Calculated properties

Crystal & Case & Functional & Remark & Result \\
\hline
oxygen vacancy with incorporated nitrogen near the interface of amorphous SiO2 on amorphous InGaZnO4, model 2 & 6.6 Å from interface 1 on the amorphous InGaZnO4 side & r2SCAN & one site in one model; a metastable level in HSE06; the glass itself may hold the carrier; a nearby site is lower; a lower state of another sort isn't counted; includes a wider rearrangement of the stack; the same calculation in HSE06 missed its lab check & (+2/+1) charge transition level above the VBM of amorphous InGaZnO4 0.80 eV; (+1/0) charge transition level above the VBM of amorphous InGaZnO4 0.35 eV \\
H_i point defect near the interface of a-HfO2 on a-InGaZnO4 & d = 1.0 Å from interface 1 into a-InGaZnO4, bonding: 1 O (q = +1), 1 In + 1 Zn (q = -1) & HISS & one site in one model; one charge is only metastable; the glass itself may hold the carrier; the same calculation in HSE06 missed its lab check & (+1/-1) charge transition level above the VBM of amorphous InGaZnO4 4.00 eV \\
an O vacancy with added 2 Cl near the interface of amorphous Al2O3 on amorphous InGaZnO4 & 0.2 Å into the amorphous InGaZnO4 from interface 1 & r2SCAN & one site in one model; a metastable level in HSE06; the glass itself may hold the carrier; the same calculation in HSE06 missed its lab check & (+2/+1) charge transition level above the VBM of amorphous InGaZnO4 0.79 eV; (+1/0) charge transition level above the VBM of amorphous InGaZnO4 0.22 eV \\